Computed values

Q: What does r²SCAN+rVV10 give for monoclinic PdSe2O5 (C2/c)?
A: The average on-site IFC (Pd) is 313 N/m, the average on-site IFC (Se) is 496 N/m and the average on-site IFC (O) is 236 N/m.

Task: estimate the r²SCAN+rVV10 result for monoclinic Tl2Sc2TeS6 (C2/m).
Answer: F_vib(50 K) 31 meV/atom, F_vib(100 K) 26 meV/atom, F_vib(200 K) 4 meV/atom, F_vib(298 K) -28 meV/atom, F_vib(600 K) -169 meV/atom and F_vib(1000 K) -416 meV/atom

Q: What does r²SCAN + spin-orbit coupling give for Ag2MgO4 (I41/a) (remark: The undoped crystal's own electrons and holes change the coefficient by 10 μV/K or more up to 10¹⁸ per cm³ at 900 K, and the second set's often at heavier doping and lower temperature too. Those values hang on the gap, and on giving electrons and holes the same relaxation time. r2SCAN usually makes a gap too narrow; The holes are so heavy that they may hop rather than move in bands, which the calculation assumes)?
A: The σ_a/τ (undoped, 900 K) is 0.0042 ×10¹⁸ per Ω m s and the intrinsic electrical conductivity in the c direction divided by the relaxation time at 900 K is 0.0030 ×10¹⁸ per Ω m s.

Task: estimate the r²SCAN+rVV10 result for monoclinic Pb2HgO2I2 (C2/m).
Answer: specific heat c_v at 298 K 0.180 J/(g K)

Q: What does r²SCAN give for rhombohedral Ba3Lu4O9 (R3)?
A: The position of the strongest infrared absorption band is 254 cm⁻¹, the band strength A of the most intense IR absorption is 3311 km/mol, the infrared intensity sum is 12279 km/mol and the max. polar LO freq. is 685 cm⁻¹.

Experiment gives IrO2 (P42/mnm) a linear thermal expansion coefficient of 3.8 10⁻⁶/K (in the basal plane, 300 K).
Q: What does r²SCAN give for tetragonal IrO2 (P4_2/mnm)?
A: The average linear thermal expansivity at T = 300 K is 3.3 10⁻⁶/K, the mean coefficient of linear thermal expansion from 300 to 1000 K is 4.8 10⁻⁶/K, the coefficient of thermal expansion at 300 K in the full quasiharmonic approximation is 3.4 10⁻⁶/K, the thermal expansivity due to electrons is 0.1 10⁻⁶/K, the average Gruneisen parameter at 300 K is 1.04 and the rate of pressure rise with temperature at constant volume at 300 K is 2.8 MPa/K.

Task: estimate the r²SCAN+rVV10 result for hexagonal W3MoTe2Se6 (P-6m2) (at T = 300 K).
Answer: lattice component of thermal conductivity (κ_l) 30 W/(m·K), κ_L (isotopically pure) 32 W/(m·K), lattice thermal conductivity at a grain size of 100 nm 13 W/(m·K), lattice heat diffusivity 17 mm²/s, C_V/V 1.77 MJ/(m³ K) and C_v-weighted anharmonic phonon linewidth as % of frequency 0.28

Q: What does PBEsol give for MnPd4 (I4/m)?
A: The electron-phonon resistivity at 300 K is 26.0 μΩ-cm.